Simulation summary

[PBE0-D3(BJ) on r2SCAN+rVV10 geometries] a-TiSi2O6, one Ar atom, at one cell's bottleneck, in a ring of 2 Ti, 4 Si and 6 O atoms, centred 1.86 Å from the nearest atom of the undisturbed glass, closest contact Ar to O 2.66 Å (remark: not checked against measurements; a learned potential made the glass): barrier to permeation (highest point of the easiest path through the glass, relative to the free gas) = 1.43 eV, barrier to diffusion (highest point of the easiest path through the glass, relative to the lowest site) = 1.67 eV
[rev-vdW-DF2 on r2SCAN+rVV10 geometries] a-Al2SiO5, one Kr atom, at one cell's bottleneck, in a ring of 4 Al, 2 Si and 6 O atoms, centred 1.37 Å from the nearest atom of the undisturbed glass, closest contact Kr to Al 2.60 Å (remark: not checked against measurements; a learned potential made the glass; bonds of the glass change): barrier to permeation (highest point of the easiest path through the glass, relative to the free gas) = 4.43 eV, barrier to diffusion (highest point of the easiest path through the glass, relative to the lowest site) = 3.95 eV
[PBE0-D3(BJ) on r2SCAN+rVV10 geometries] amorphous HfAl2O5, one N2 molecule, at one cell's bottleneck, in a ring of 3 Al, 2 Hf and 5 O atoms, centred 1.62 Å from the nearest atom of the undisturbed glass, closest contact N to O 2.20 Å (remark: not checked against measurements; a learned potential made the glass; bonds of the glass change; for the intact gas, which may also react with the glass): barrier to permeation (highest point of the easiest path through the glass, relative to the free gas) = 4.60 eV, barrier to diffusion (highest point of the easiest path through the glass, relative to the lowest site) = 3.63 eV
[PBE0-D3(BJ) on r2SCAN+rVV10 geometries] a-GeO2, one Ar atom (remark: not checked against measurements; a learned potential made the glass): barrier to permeation (highest point of the easiest path through the glass, relative to the free gas, median over 5 cells) = 1.08 eV, barrier to diffusion (highest point of the easiest path through the glass, relative to the lowest site, median over 5 cells) = 1.30 eV
[rev-vdW-DF2 on r2SCAN+rVV10 geometries] amorphous SnO2, one triplet O2 molecule, at one cell's bottleneck, in a ring of 5 Sn and 5 O atoms, centred 1.43 Å from the nearest atom of the undisturbed glass, closest contact O to O 2.15 Å (remark: not checked against measurements; a learned potential made the glass; the search can miss sites where the gas takes an electron or reacts): barrier to permeation (highest point of the easiest path through the glass, relative to the free gas) = 2.95 eV, barrier to diffusion (highest point of the easiest path through the glass, relative to the lowest site) = 2.20 eV
[PBE0-D3(BJ) on r2SCAN+rVV10 geometries] a-As2Se3, one CH4 molecule, at the migration bottleneck of one glass model, centred 1.76 Å from the nearest atom before gas insertion, tightest contact 2.49 Å from guest H to host As (remark: not checked against measurements; a learned potential made the glass; one of the path's saddles is unconfirmed, so the barrier may be too low; a lower path may be missing): barrier to permeation (highest point of the easiest path through the glass, relative to the free gas) = 0.87 eV, barrier to diffusion (highest point of the easiest path through the glass, relative to the lowest site) = 1.07 eV
[PBE0-D3(BJ) on r2SCAN+rVV10 geometries] a-Al2O3, one triplet O2 molecule, at one supercell's bottleneck, with a closest O–O contact of 2.14 Å and its centre 1.27 Å from the nearest atom of the empty host (remark: not checked against measurements; a learned potential made the glass; bonds of the glass change; the search can miss sites where the gas takes an electron or reacts; for the intact gas, which may also react with the glass; the gas only turns or shifts at the saddle; the gas is partly an ion, which semilocal DFT favours; the barrier is only a lower bound for its path; a lower path may be missing): barrier to permeation (highest point of the easiest path through the glass, relative to the free gas) = 5.05 eV, barrier to diffusion (highest point of the easiest path through the glass, relative to the lowest site) = 4.37 eV
[rev-vdW-DF2 on r2SCAN+rVV10 geometries] SiO2 (amorphous, ordinary density, from bond switching), one Xe atom, at one cell's bottleneck, in a ring of 7 Si and 7 O atoms, centred 2.19 Å from the nearest atom of the undisturbed glass, closest contact Xe to O 2.77 Å (remark: not checked against measurements; the glass is a bond-switching model): barrier to permeation (highest point of the easiest path through the glass, relative to the free gas) = 3.22 eV, barrier to diffusion (highest point of the easiest path through the glass, relative to the lowest site) = 3.51 eV